Simulation summary

Within rev-vdW-DF2, the reaction Al(C2H5)(Cp)* → Al(C2H5)* + (Cp)* on Al-terminated Al3Ta(110) (remark: this method missed its lab check; the saddle has no imaginary mode on a rigid slab) is found to have a forward activation barrier from the adsorbed reactant of 0.26 eV.
the reaction Ru(hfac)2* → Ru(hfac)* + hfac* on Ru(0001) (hfac: hexafluoroacetylacetonate) was studied in r²SCAN+rVV10//rev-vdW-DF2 (remark: the same calculation in rev-vdW-DF2 missed its lab check), where its forward activation barrier from the adsorbed reactant equals 1.18 eV.
the reaction cyclo[CCCH(O)CHCHCH]* → CHCHCHCCCHO* on Mo(110) was studied in r²SCAN+rVV10//rev-vdW-DF2 (remark: the same calculation in rev-vdW-DF2 missed its lab check), where its forward activation barrier from the adsorbed reactant equals 0.92 eV.
Within optB88-vdW//rev-vdW-DF2, H elimination from cyclo[CH2CHCHCHCHCH]* to give C6H6* and H* on the (111) facet of Rh (remark: the same calculation in rev-vdW-DF2 missed its lab check) is found to have a forward activation barrier from the adsorbed reactant of 0.43 eV.
scission of chemisorbed CH3CH into adsorbed CH3 and adsorbed CH on CsCl-type RuSi(110) with Ru/Si termination was studied in rev-vdW-DF2 (remark: this method missed its lab check), where its forward activation barrier from the adsorbed reactant equals 1.11 eV.
Within optB88-vdW//rev-vdW-DF2, the reaction Ni(dmap)2* → Ni(CH3N(CH3)CH2C(CH3)O)(dmap)* + H* on Al/Ni-terminated NiAl(110) (dmap: 1-dimethylamino-2-propoxide) (remark: the same calculation in rev-vdW-DF2 missed its lab check) is found to have a forward activation barrier from the adsorbed reactant of 1.44 eV and an apparent activation energy relative to the gas-phase reactant of -0.90 eV.
the reaction MoCp2* → Mo(Cp)* + (Cp)* on Si-terminated tetragonal MoSi2(112) was studied in rev-vdW-DF2 (remark: this method missed its lab check; the saddle is mainly another motion than the bond's breaking), where its forward activation barrier from the adsorbed reactant equals 0.35 eV.
the reaction cyclo[CH(SiCl3)CHCHCHCH]* → cyclo[CH(SiCl2)CHCHCHCH]* + Cl* on Si-terminated NiSi2(111) was studied in r²SCAN+rVV10//rev-vdW-DF2 (remark: the same calculation in rev-vdW-DF2 missed its lab check), where its forward activation barrier from the adsorbed reactant equals 1.56 eV and its apparent activation energy relative to the gas-phase reactant equals -0.09 eV.
Within RPBE//rev-vdW-DF2, the reaction SiI3OC(CH3)(CHC(CH3)(O))* → acac* + SiI3* on Co/Si-terminated CoSi(100) (acac: acetylacetonate) (remark: a lower, chelated state may have been missed; only an estimate, as no saddle converged; further bonds break past the saddle) is found to have a forward activation barrier from the adsorbed reactant of 0.49 eV.
*NH2 → *NH + *H on the Ni/Si-terminated NiSi(111) facet was studied in rev-vdW-DF2 (remark: this method missed its lab check), where its forward activation barrier from the adsorbed reactant equals 0.87 eV.
dissociation of adsorbed Rh(CH2CHCH2)3 into adsorbed Rh(CH2CHCH2)2(CH2CCH2) and an adsorbed H atom on Si-terminated MnP-type RhSi(011) (axes b < a < c) was studied in RPBE//rev-vdW-DF2, where its forward activation barrier from the adsorbed reactant equals 1.13 eV and its apparent activation energy relative to the gas-phase reactant equals 0.94 eV.
the SiF2N(CH3)2* → N(CH3)2* + SiF2* reaction on silicon-terminated IrSi(011) (axes b < a < c) was studied in RPBE//rev-vdW-DF2, where its forward activation barrier from the adsorbed reactant equals 0.49 eV.